When perovskite SrTiO3 with 1 Ba for Sr in 4 formula units ((001) film at -1% biaxial strain, space group Cmm2, pseudocubic axes a ≤ b, single domain at 0 K and fixed strain) is calculated with DFT-LDA (remark: the same calculation in r2SCAN+rVV10 missed its lab check; for one orientation of the dopants; seems to include a switch that may be irreversible; the cell is polar, so this may be a frozen ferroelectric's response; omits the quantum motion that keeps real SrTiO3 non-polar), the effective out-of-plane k value over ±1 MV/cm is 309, the change in out-of-plane polarization from 0 to 1 MV/cm, for the stiffer sign of the field is 7.45 μC/cm2 and the volumetric energy storage density (ESD) at 1 MV/cm across the film thickness in the stiffer bias polarity is 3.48 J/cm³.
When the Si(GeH₃)₃-H + CH3CO3H reaction in water (Si-H bond oxidation, SiGe cluster model) (one-step oxidation pathway at c_etchant = 1 M, model with 3 additional explicit H₂O) is calculated with LC-ωPBE-D3(BJ)/SMD//B3LYP-D4 (remark: this method missed its lab check; B3LYP-D4 and ωB97M-V disagree, so the saddle may be misplaced), the Gibbs energy of activation at 25 °C taken as the largest increase from the reactants or any preceding minimum is 160.1 kJ/mol and the log₁₀(k_TST/s⁻¹) per bond (25 °C, [etchant] = 1 M) is -15.2.
We ran PBE0-D3(BJ)//ωB97X-D3(BJ) on the gas-phase ion-pair formation e⁻ + SiF2(OEt) → SiF(OEt)⁺ + F⁻ + e⁻ (remark: not checked against measurements) and found that its minimum energy thermochemically required for the reaction at 0 K is 10.47 eV.
We ran rev-vdW-DF2//r²SCAN+rVV10 on (cyclopentadienyl)tris(dimethylamido)hafnium adsorbed on a full inhibitor layer of hexanethiol (bound by HexSH → C6H13S* + ½ H2; 6.1 per nm²), less one molecule per cell, on Cu(111) (clean surface) (supercell area of 1.48 nm²) (remark: not checked against measurements) and found that its molecular ΔE_ads (negative for binding) is -0.53 eV.
When the reaction [C4H7O2]* + HfCp(NMe2)3 → NMe2* + [C4H7O2]Hf(C5H5)(NMe2)2 (HfCp(NMe2)3 = (cyclopentadienyl)tris(dimethylamido)hafnium) at a full inhibitor layer of butanoic acid (bound by nPrCOOH + OH* → C4H7O2* + H2O; 3.4 per nm²), less one molecule per cell, on amorphous SiO2 with 4.1 OH per nm² (1.45 nm² cell) is calculated with HSE06-D3(BJ)//r²SCAN+rVV10 (remark: not checked against measurements; a higher saddle may lie on the way; an unconfirmed saddle; one patch of a glass that a learned potential made; the slab has a lower form), the transition-state energy referenced to the reactants at infinite separation is 0.61 eV and the transition-state energy relative to the adsorbed state is 1.82 eV.
We ran LAK on 6R-CaSi₂ (cell and coordinates from the r²SCAN meta-GGA) and found that its G/A (ballistic) across (0001) is 0.0887 ×10¹⁵ S/m², its G/A (ballistic) across (10-10) is 0.158 ×10¹⁵ S/m², its G/A (ballistic) across (11-20) is 0.157 ×10¹⁵ S/m² and its G/A (ballistic) across (10-11) is 0.158 ×10¹⁵ S/m².
We ran HSE on a vacancy of C next to a vacancy of Si in 3C-SiC in F-43m (3C polytype, charge -1, spin 1/2, about Cs symmetry, nucleus: Si with 4 C at 1.88 to 1.89 Å, 4.62 Å from the atom with the most spin) (remark: the isotropic part lacks core polarization) and found that its ²⁹Si HFC A_xx (principal value of smallest magnitude) is -3.93 MHz, its middle principal silicon-29 HFC value by magnitude is -4.08 MHz and its ²⁹Si A-tensor eigenvalue of greatest magnitude is -6.74 MHz.
We ran LC-ωPBE-D3(BJ)/SMD//B3LYP-D4 with no outer waters and a literature proton hydration energy on the ionization of the monoanion [SeO₂(OH)]⁻ to the dianion [SeO₃]²⁻ and H⁺ in aqueous media (remark: the same calculation in ωB97M-V/SMD missed its lab check; the method's mean absolute error on like measurements is 4.1 log units) and found that its pKa value at 25 °C is 16.4.
We ran ωB97M-V//PBE0-D3(BJ) on the gas-phase reaction MoF(OH)4 → Mo(OH)4 + F and found that its bond dissociation enthalpy, ΔH_298 is 443.0 kJ/mol, its reaction Gibbs energy, Δ_rG, at T = 298 K and p = 1 bar is 396 kJ/mol, its reaction Gibbs energy, Δ_rG, at T = 500 K and p = 1 bar is 365 kJ/mol and its reaction Gibbs energy, Δ_rG, at T = 700 K and p = 1 bar is 334 kJ/mol.
When the aqueous conversion of [Zn(C4H4O5)(H2O)5] (octahedral, singlet, ligand bound by 1 carboxyl O, protonated at alcohol O) to [Zn(C4H4O5)(H2O)3] (octahedral, singlet, ligand bound by 1 alcohol OH and 2 carboxyl O, protonated at coordinated alcohol O) (balanced by liquid water; ligand, in any protonation state: L-malate) is calculated with ωB97M-V/SMD//B3LYP-D4 with 12 explicit outer waters and a learned potential's vibrations (remark: not checked against measurements; unsure by about 10 kJ/mol), the ΔG⦵ at 25 °C is 16.0 kJ/mol.
We ran r²SCAN on C on O's site next to Ca on Hf's site in monoclinic HfO2 in P21/c (charge +2, at a 3-fold site of O, C1 symmetry, atom: the defect's C, with 2 O, 3 Hf and 1 Ca as neighbours) and found that its largest eigenvalue of the on-site force-constant matrix (all other atoms held fixed) is 50.1 eV/Å², its middle eigenvalue of the on-site force-constant matrix with all other atoms held fixed is 39.2 eV/Å² and its minimum principal value of the onsite force-constant tensor Φ_ii (all other atoms clamped) is 8.97 eV/Å².
When tetragonal (P42/nmc) ZrO2 with La on 6.25% of the cation sites and Ta on 6.25% of the cation sites (clamped to the polar phase's (001) plane at +2% biaxial strain, in its own lowest orientation, one quasi-random Zr28La2Ta2O64 cell) is calculated with r²SCAN+rVV10 (remark: this method missed its lab check; the tetragonal cell is distorted, and is tetragonal only on average), the average clamped static dielectric constant is 52.8, the clamped out-of-plane static dielectric constant with the c axis lying in the film plane is 57.2, the smallest principal component of the clamped static dielectric tensor is 20.2, the intermediate principal static κ at fixed strain is 56.0 and the ε_max^S (static, largest principal value) is 82.3.
We ran ωB97M-V/SMD//B3LYP-D4 on the breaking of the Ge-Sn bond in a cluster model of GeSn, Ge(OH)₃-SnH₃, on reaction with OH⁻ in the aqueous phase (3 added explicit waters, c(etchant) = 1 mol/L, along the associative path) (remark: this method missed its lab check) and found that its relative electronic energy of the product complex (separated reactants set to zero) is -47.3 kJ/mol.
We ran optB88-vdW//r²SCAN+rVV10 on the reaction Ta(NtBu)(NMe2)3 → Ta(NtBu)(NMe2)2* + NMe2* (Ta(NtBu)(NMe2)3 = (tert-butylimido)tris(dimethylamido)tantalum) at a full inhibitor layer of butanethiol (bound by BuSH → C4H9* + S* + ½ H2; 2.7 per nm²), less one molecule per cell, on W(110) (clean surface) (supercell area of 1.48 nm²) (remark: not checked against measurements; the inhibitors move aside, over an unknown barrier) and found that its ΔE_r for forming the adsorbed products from the non-interacting reactants is -1.26 eV.
We ran LAK on r²SCAN geometries on an H atom (of a hydroxyl; nearest O at 0.969 and 2.30 Å; its O has In at 2.15 Å (which has 6 O), In at 2.27 Å (5 O), In at 2.48 Å (6 O)) at interstitial H (charge -1; as a hydroxyl; nearest metals In at 2.6 Å, Ga at 2.7 Å, In at 2.7 Å, In at 2.7 Å and In at 2.8 Å) in amorphous In-Ga-Zn oxide (In:Ga:Zn = 10:1:1) (remark: such values missed their lab check, which had only other elements; a learned potential made the glass; it may ionize in a larger cell; metals trap two of the electrons, and in HSE06 such forms are almost never as stable as charge +1) and found that its quadrupolar coupling C_Q(²H) is 0.291 MHz and its EFG asymmetry parameter η is 0.06.
We ran HSE06 ΔSCF on r²SCAN+rVV10 geometries on a Cl atom (in ClHSi; bonded to Si; accepting 2 H bonds from N) of the adsorbed product of the step N-H* + N-SiHCl2* → (N)2SiHCl* + HCl (earlier: SiHCl3 binds at N-H and loses Cl as HCl) on Si₃N₄(0001) (β phase, NH₂: 6.0 nm⁻², NH: 6.0 nm⁻²) (coverage = 0.67/nm2) (remark: not checked against measurements; the product may have lower forms) and found that its Cl 2p3/2 XPS chemical shift referenced to the Cl atom bonded to Si in the free SiHCl₃ molecule is -3.16 eV.
We ran scalar-relativistic r²SCAN on the Ge + Rh system (two neutral atoms in free space) (spin-polarized (unrestricted), lowest state found) and found that its N_α − N_β at R = 1.3 Å is 1, its N_α − N_β at R = 1.4 Å is 1, its N_α − N_β at R = 1.5 Å is 1, its N_α − N_β at R = 1.6 Å is 1, its N_α − N_β at R = 1.8 Å is 1 and its N_α − N_β at R = 2 Å is 1.
We ran CCSD(T)//PBE0-D3(BJ) on the gas-phase reaction Se(iPr)2 → SeH(iPr) + propene (remark: not checked against measurements) and found that its enthalpy of activation at 298 K (one step) is 242.2 kJ/mol.
We ran GGA-PBEsol on the (100) 180° DW in polar Pca21-phase ZrO₂ (tetragonal-like pattern retained with a half-cell shift of the polar layers, biaxial strain of -1% normal to the polar axis) (remark: not checked against measurements) and found that its domain wall energy density is 377.6 mJ/m², its DW motion barrier for a uniform one-step displacement of the whole wall, O confined to its cation tetrahedron is 3.7 mJ/m² and its ΔP across the domain wall with O confined to its cation tetrahedron is 115.4 μC/cm2.
When the H + Ne system (two neutral atoms in free space) (lowest state found, head-on (180° c.m. scattering), c.m. energies) is calculated with scalar-relativistic ωB97M-V (remark: not checked against measurements), the r_min(E = 1 eV) is 1.439 Å, the r_min(E = 3 eV) is 1.046 Å, the r_min(E = 10 eV) is 0.668 Å, the r_min(E = 30 eV) is 0.473 Å, the r_min(E = 100 eV) is 0.3111 Å and the r_min(E = 300 eV) is 0.1886 Å.
We ran r²SCAN on a V_O filled by one H in amorphous In-Si-O, In:Si = 14:1 (defect charge +1, H bridging two In at 2.05 and 2.12 Å, H to nearest O 2.68 Å) (remark: a learned potential made the glass; this method's wavenumbers just missed their lab check) and found that its maximum harmonic vibrational wavenumber of H is 916 cm^-1 and its net Bader charge of H is -0.49 e.
When the process YO(OH)(g) + e⁻ → Y(OH)(g) + O⁺(g) + 2e⁻ is calculated with r²SCAN-D4//ωB97X-D3(BJ) (remark: not checked against measurements), the minimum energy thermochemically required for the reaction at 0 K is 20.33 eV.
We ran PBE0-D3(BJ)//ωB97X-D3(BJ) on the gas-phase dissociative ionization e⁻ + WCl5(NHMe2) → WCl5 + HNMe2⁺ + 2 e⁻ (remark: not checked against measurements) and found that its minimum energy thermochemically required for the reaction at 0 K is 9.36 eV.
We ran PBEsol ΔSCF on r²SCAN+rVV10 geometries on a C atom (in C5H9O2; bonded to H and 2 C) of reacted acetylacetone (enol) (turned into C5H9O2 (with H from the slab, on Si)) on Si(100)-(2×1) with the dangling bond of every dimer atom saturated by one H (coverage = 0.85/nm2) (remark: not checked against measurements; other products may be lower) and found that its chemical shift ΔE_b of the C 1s photoelectron line, taking C attached to H and 2 other C in gaseous acetylacetone as zero is -1.83 eV.